DFT results

crystal & case & theory & remark & result \\
\hline
splitting of surface-bound BC into surface-bound B and C atoms on (110)-oriented, Al-terminated Al3Ti & - & RPBE//rev-vdW-DF2 & the saddle has no imaginary mode on a rigid slab; the surface itself rearranges & ETS − EIS, with the adsorbed reactant as initial state 2.12 eV \\
the reaction CCC* → C2* + C* on Ru(0001) & - & r²SCAN+rVV10//rev-vdW-DF2 & the same calculation in rev-vdW-DF2 missed its lab check; only an estimate, as no saddle converged & ETS − EIS, with the adsorbed reactant as initial state 1.34 eV \\
elementary step CNH2* + * → CNH* + H* on NiSi2(111) with Si termination & - & RPBE//rev-vdW-DF2 & - & ETS − EIS, with the adsorbed reactant as initial state 0.93 eV \\
dissociation step *Mo(PF2)(PF3) → *Mo(PF3) + *PF2 on the (110) facet of Mo & - & optB88-vdW//rev-vdW-DF2 & the same calculation in rev-vdW-DF2 missed its lab check & ETS − EIS, with the adsorbed reactant as initial state 0.25 eV \\
reaction Si(CH3)3(N(C(CH3)(NCH(CH3)2))(CH(CH3)2))* → iPr-amd* + Si(CH3)3* on Co(0001) & iPr-amd: N,N'-diisopropylacetamidinate & r²SCAN+rVV10//rev-vdW-DF2 & the same calculation in rev-vdW-DF2 missed its lab check & ETS − EIS, with the adsorbed reactant as initial state 1.49 eV; apparent activation barrier, referenced to the gas-phase reactant 0.32 eV \\
cyclo[CH(SiCl)CHCHCHCH](ads) → C5H5(ads) + SiCl(ads) over Co/Si-terminated CoSi (100) & - & optB88-vdW//rev-vdW-DF2 & the same calculation in rev-vdW-DF2 missed its lab check & ETS − EIS, with the adsorbed reactant as initial state 0.74 eV \\
elementary step Ir(C2H4)* + * → Ir* + C2H4* on Ir(111) & - & RPBE//rev-vdW-DF2 & - & ETS − EIS, with the adsorbed reactant as initial state 1.48 eV \\
dissociation of SiI3OC(CH3)(CHC(CH3)(O))* into SiI2OC(CH3)(CHC(CH3)(O))* and I* on Si-terminated PtSi(011) (lattice parameters b < a < c) & - & r²SCAN+rVV10//rev-vdW-DF2 & the same calculation in rev-vdW-DF2 missed its lab check; a lower, chelated state may have been missed; the barrier may be too low, as DFT didn't follow the whole path & ETS − EIS, with the adsorbed reactant as initial state 0.11 eV \\
the reaction CNH2* → NH2* + C* on Al/Ir-terminated IrAl(110) & - & r²SCAN+rVV10//rev-vdW-DF2 & the same calculation in rev-vdW-DF2 missed its lab check; the surface itself rearranges & ETS − EIS, with the adsorbed reactant as initial state 1.82 eV \\
elementary step COH* → CO* + H* at the Al/Ni-terminated (110) surface of NiAl & - & RPBE//rev-vdW-DF2 & - & ETS − EIS, with the adsorbed reactant as initial state 1.24 eV \\
COH_ads → CO_ads + H_ads on aluminum-terminated theta-phase CuAl2(001) & - & r²SCAN+rVV10//rev-vdW-DF2 & the same calculation in rev-vdW-DF2 missed its lab check & ETS − EIS, with the adsorbed reactant as initial state 1.05 eV \\
the reaction Al(CH3)2Cl* → Al(CH3)2* + Cl* on W(110) & - & r²SCAN+rVV10//rev-vdW-DF2 & the same calculation in rev-vdW-DF2 missed its lab check; it probably has a faster way to split & ETS − EIS, with the adsorbed reactant as initial state 0.05 eV; apparent activation barrier, referenced to the gas-phase reactant -2.34 eV \\
the reaction CH2C* → CH2* + C* on Ni/Si-terminated NiSi(010) (axes b < a < c) & - & RPBE//rev-vdW-DF2 & - & ETS − EIS, with the adsorbed reactant as initial state 1.91 eV \\
the reaction Ta((CH3)3CN)(NH2)* → Ta(NH2)* + (CH3)3CN* on N-terminated ε-TaN(10-11) & - & optB88-vdW//rev-vdW-DF2 & the same calculation in rev-vdW-DF2 missed its lab check & ETS − EIS, with the adsorbed reactant as initial state 1.19 eV \\
*SiCl2(CH3)2 → *SiCl(CH3)2 + *Cl over Cu(111) & - & RPBE//rev-vdW-DF2 & the reactant is unbound in this method, so this means little & ETS − EIS, with the adsorbed reactant as initial state 1.35 eV \\
dissociation step *CCHCCHC → *CCHC + *CHC on the (111) facet of Ni & - & r²SCAN+rVV10//rev-vdW-DF2 & the same calculation in rev-vdW-DF2 missed its lab check & ETS − EIS, with the adsorbed reactant as initial state 1.54 eV \\